Calculated properties

| Crystal | Space group | System | Theory | Remark | Result |
|---|---|---|---|---|---|
| Pt1 Te4 V1 | P2/m | +2% biaxial strain in the (001) plane | vdW-DF-cx | - | mean density of states in a window of roughly ±0.2 eV centred on E_F 0.668 states/eV per atom; spin polarization P close to the Fermi level 51.28 %; maximum local spin moment 1.627 μB |
| Al1 In2 N1 Sb2 | I4̄m2 | -3% biaxial strain in the (001) plane | PBE | doubtful | mean density of states in a window of roughly ±0.2 eV centred on E_F 0.307 states/eV per atom |
| Ce1 Ga2 Pd2 | P4/nmm | - | PBEsol | doubtful: the average over energy may be far from the value at the Fermi level itself, and can even change the other way | mean density of states in a window of roughly ±0.2 eV centred on E_F 1.624 states/eV per atom |
| Ge7Si | R3 | +1.5% shear strain between [0001] and [1-100] | AM05 | - | mean density of states in a window of roughly ±0.2 eV centred on E_F 0.150 states/eV per atom |
| hexagonal close-packed Al | - | - | LDA | - | mean density of states in a window of roughly ±0.2 eV centred on E_F 0.404 states/eV per atom; mean Fermi speed 14.85 10⁵ m/s |
| Fe1 Ni1 Pd1 Pt1 | Pmmm | -1.2% biaxial strain in the (010) plane | BLYP | - | mean density of states in a window of roughly ±0.2 eV centred on E_F 0.967 states/eV per atom; mean Fermi speed 2.961 10⁵ m/s; spin polarization P close to the Fermi level -58.07 %; maximum local spin moment 3.102 μB |
| O6 Re1 W1 | - | 2D form, +1% biaxial strain in its plane | PBEsol | - | mean density of states in a window of roughly ±0.2 eV centred on E_F 0.246 states/eV per atom; total energy per atom referenced to zero strain 3.405 meV atom⁻¹; mean in-plane stress (σ_xx + σ_yy)/2 (negative in compression) 3.321 N/m |
| Cd2 Cu1 Ti1 | P4/mmm | at 16 GPa | LDA | - | mean density of states in a window of roughly ±0.2 eV centred on E_F 1.126 states/eV per atom; mean Fermi speed 3.053 10⁵ m/s |
| Cd3B2Ge3C2 | P-6m2 | at 1.5 GPa | PBEsol | - | mean density of states in a window of roughly ±0.2 eV centred on E_F 0.321 states/eV per atom |
| N2 Nb1 Ti1 | P4/mmm | +1.6% uniaxial strain along [001], other dimensions held | PBEsol | doubtful: the k-mesh, or the interpolation on it, may be too coarse | mean density of states in a window of roughly ±0.2 eV centred on E_F 0.474 states/eV per atom; mean Fermi speed 7.502 10⁵ m/s |
| C1 Hg1 Se1 Si1 | - | 2D form | PBE | - | mean density of states in a window of roughly ±0.2 eV centred on E_F 0.419 states/eV per atom |
| N1 Ti1 | Fm3̄m | on the lattice of InN | PBE | - | mean density of states in a window of roughly ±0.2 eV centred on E_F 0.704 states/eV per atom; mean Fermi speed 4.687 10⁵ m/s; C11 40.44 GPa; C12 42.56 GPa; C44 110.7 GPa |
| Ga3N2As | P3m1 | - | r2SCAN | - | mean density of states in a window of roughly ±0.2 eV centred on E_F 0.109 states/eV per atom |
| Co1 Ge2 Ni3 Si2 | Pm | on the lattice of PdNi3Ge2Si2 | PBEsol | - | mean density of states in a window of roughly ±0.2 eV centred on E_F 0.322 states/eV per atom |
| Fe1 Ni2 Pd1 | Pmm2 | +0.75% shear strain between [010] and [100] | PBEsol | - | mean density of states in a window of roughly ±0.2 eV centred on E_F 0.793 states/eV per atom; spin polarization P close to the Fermi level -62.65 %; maximum local spin moment 3.040 μB; total energy per atom referenced to zero strain 0.270 meV atom⁻¹; σ_shear 0.976 GPa |
| La1 Pb1 Ti1 | P6₃/mmc | - | PBE | - | mean density of states in a window of roughly ±0.2 eV centred on E_F 1.239 states/eV per atom |
| S1 Se1 V2 | Pmmn | +0.8% biaxial strain in the (010) plane | PBE | - | mean density of states in a window of roughly ±0.2 eV centred on E_F 0.862 states/eV per atom |
| CsBi2 | Fd-3m | - | LDA | doubtful | mean density of states in a window of roughly ±0.2 eV centred on E_F 0.705 states/eV per atom |
| WC-type NbN | P-6m2 | +1% uniaxial strain along [0001] | r2SCAN | - | mean density of states in a window of roughly ±0.2 eV centred on E_F 0.077 states/eV per atom; total energy per atom referenced to zero strain 2.510 meV atom⁻¹; uniaxial stress (tension positive) 7.447 GPa |
| S1 Ta1 Te1 | P6̄m2 | - | r2SCAN+D3(BJ) | - | mean density of states in a window of roughly ±0.2 eV centred on E_F 1.009 states/eV per atom |
| As1 Fe1 Mn1 | P6̄2m | +1.5% biaxial strain in the (10-10) plane | PBE | doubtful | mean density of states in a window of roughly ±0.2 eV centred on E_F 0.456 states/eV per atom; spin polarization P close to the Fermi level -23.31 % |
| As2 Cl2 Ta1 W1 | P6̄m2 | at 6 GPa | optB88-vdW | - | mean density of states in a window of roughly ±0.2 eV centred on E_F 0.488 states/eV per atom |
| Mg2PbSbBr3 | P4/mmm | - | PBE+D3 | - | mean density of states in a window of roughly ±0.2 eV centred on E_F 0.133 states/eV per atom |
| Pt1 S2 Se4 Ti2 | P3m1 | - | r2SCAN+rVV10 | - | mean density of states in a window of roughly ±0.2 eV centred on E_F 0.190 states/eV per atom |